α-cristobalite SiO2(101) with a surface NH2 density of 4.9 nm⁻², etch step (*O)2Si(OH)2 + H2O(g) + H2O(g) → (*O)Si(OH)3 + *OH + H2O(g) (H2O breaking the Si-O back bond, with a second H2O as the proton's relay; once the site has reacted with 1 H2O), 1.63 nm² surface cell; rev-vdW-DF2//r2SCAN+rVV10 (remark: r2SCAN+rVV10 missed its lab check on barriers; a higher saddle may lie on the way; a lower path may exist; the surface is metastable, as it has a lower form); intrinsic activation barrier (referenced to the adsorbed reactants) 0.96 eV; E(TS) − E(separated reactants) -0.09 eV; transition-state energy relative to the adsorbed products 0.46 eV
(0001) surface of β-Si3N4 terminated by NH2 (6.0 nm⁻²) and NH (6.0 nm⁻²), etch step (*N)2(*NH)SiF + HF(g) → (*N)2SiF2···*NH2 (HF adding across the Si-N back bond (to *NH); biaxially strained by +4%), 1.62 nm² surface cell; rev-vdW-DF2//r2SCAN+rVV10 (remark: r2SCAN+rVV10 missed its lab check on barriers; a higher saddle may lie on the way); intrinsic activation barrier (referenced to the adsorbed reactants) 1.24 eV
Ge(100)-(2×1), with one H on each dimer atom, etch step (*Ge)2(*GeH)GeH + H2O(g) → (*Ge)2GeH(OH) + *GeH2 (H2O breaking the Ge-Ge dimer bond), 1.28 nm² cell; rev-vdW-DF2//r2SCAN+rVV10 (remark: r2SCAN+rVV10 missed its lab check on barriers); intrinsic activation barrier (referenced to the adsorbed reactants) 1.21 eV; overall energy barrier (largest rise from any state to a later one) 1.21 eV
clean Si(111) (2×2) surface with adatoms and rest atoms, etch step PF3(g) → F (on 1 Si) + PF2 (on 1 Si), with the surface's Si-Si and Si-Si parted, and Si-Si formed (PF3 breaking its P-F bond), 1.54 nm² surface cell; r2SCAN+rVV10 (remark: not checked against measurements; a lower path may exist); ΔE‡ relative to the adsorbed state 0.94 eV; energy of the transition state relative to the isolated reactants 0.60 eV; Eb,rev 2.42 eV; overall barrier (largest rise from any state to a later one) 0.94 eV
fluorinated α-Al2O3(0001), with 10.2 F per nm², ligand transfer F* + Sn(acac)2 → acac* + SnF(acac), which hands acac to a top Al atom (originally bonded to 2 O and 2 F), 1.37 nm² cell; rev-vdW-DF2//r2SCAN+rVV10 (remark: r2SCAN+rVV10 missed its lab check on barriers; a lower path may exist; the saddle covers only part of the step; the saddle may be that of another motion; the starting site has a lower form); ΔE‡ relative to the adsorbed state 0.14 eV; energy of the transition state relative to the isolated reactants -0.23 eV; ETS − E_products(ads) 1.82 eV
hydroxylated m-HfO2(-111) with 2.3 terminal and 2.3 bridging OH groups per nm², reaction O-H* + CoCp2 → O-Co(C5H5)* + CpH (first ligand exchange), 1.31 nm² surface cell; RPBE//r2SCAN+rVV10 (remark: r2SCAN+rVV10 missed its lab check on barriers; a higher saddle may lie on the way; a spin crossing wasn't calculated; the barrier may be largely the molecule's release from another site); transition-state energy relative to the adsorbed state 1.59 eV; apparent activation energy (TS relative to the separated reactants) 1.86 eV; barrier for the back reaction of the adsorbed products 0.56 eV; overall reaction barrier, maximum energy rise from any state to a subsequent state, including product desorption 1.86 eV
bare (111) surface of cubic bixbyite In2O3, etch step (*Cl)2(*O)2(*OH)InCl → the surface without it + InCl3(g) (InCl3 leaving; once the site has reacted with 3 HCl), 1.78 nm² surface cell; r2SCAN+rVV10 (remark: not checked against measurements; a higher saddle may lie on the way; it's only for a move to another site; other bonds change too; the saddle covers only part of the step; the saddle may be that of another motion); ΔE‡ from an intermediate 1.17 eV; transition-state energy relative to the adsorbed products 0.91 eV; effective barrier (largest energy rise from an earlier to a later state along the pathway, including desorption) 3.04 eV